| Compound | Space group | System | Theory | Remark | Result | lab value |
|---|---|---|---|---|---|---|
| Ga2SSe | P-6m2, No. 187 | - | PBE+D3(BJ) | - | bulk elastic modulus 33 GPa | - |
| MgO | F-43m, No. 216 | (110) slab, 21.2 Å film | HSE06+D3(BJ) | - | calculated smallest valence-to-conduction band gap at the same k-point 4.734 eV | bulk MgO (magnesia, Fm-3m): band gap 7.8 eV |
| fcc Co | - | (001) slab, 5.2 Å film | MEAM (force field) | - | surface energy σ 2.2 J/m2 | Co (Fm-3m): mean surface energy 1.95 J/m² (solid-vapour, near melting point) |
| TaNbN2 | Pmma | neutral Nb vacancy, 32-atom cell, from the pure elements | DFT-PBEsol | - | formation energy 1.9 eV | - |
| half-Heusler MnNiSb | - | (110) slab, 4.2 Å film | DFT-PBE | - | surface energy σ 1.2 J/m2 | - |
| TaNbSe8 | P422 | (100) surface, 17.7 Å film | DFT-r2SCAN | - | work function Φ 5.5 eV | - |
| S3Se2Sn4Te3 | - | atomically thin sheet | DFT-HSE06 | doubtful: this k-mesh is coarse for a metal | work function Φ 5.2 eV | - |
| HfCl4 | P-1 | S substituting for Cl (2-fold site), 1 in 24 | DFT (LDA) | doubtful: it includes the strain energy of another functional's geometry | substitution energy 2.7 eV | - |